Simulation summary

ZrPtZn2 (F-43m), (110) surface, 4.5 Å film / r2SCAN+SOC / surface formation energy: 1.51 J/m2
tetragonal MnRh3Zr4 (P4/mmm), (110) facet, slab thickness = 6.8 Å / DFT-r2SCAN / surface formation energy: 1.53 J/m2
tetragonal CaSrTe4 (P4/nbm), (100) facet, slab thickness = 6.8 Å / DFT-HSE06 / surface formation energy: 0.34 J/m2
beta-LiSn, (001) facet, slab thickness = 17.1 Å / r2SCAN+SOC (remark: doubtful: it includes the strain energy of another functional's geometry) / surface formation energy: 0.68 J/m2
trigonal F6Tl2Zr (P-3m1), (10-10) facet, slab thickness = 5.3 Å / PET-OMAD-S (machine-learned potential) / surface formation energy: 0.14 J/m2
tetragonal Cd2CuInS4 (I-42m), (100) facet, slab thickness = 14.1 Å / vdW-DF2 (remark: doubtful: it includes the strain energy of another functional's geometry) / surface formation energy: 0.76 J/m2
rhombohedral CoRh4 (R-3m), (11-20) facet, slab thickness = 4.0 Å / r2SCAN+rVV10 (remark: doubtful: it includes the strain energy of another functional's geometry) / surface formation energy: 2.80 J/m2
monoclinic Mo4TaTi2W2 (C2/m), (100) facet, slab thickness = 12.7 Å / r2SCAN+rVV10+SOC (remark: doubtful: it includes the strain energy of another functional's geometry) / surface formation energy: 3.53 J/m2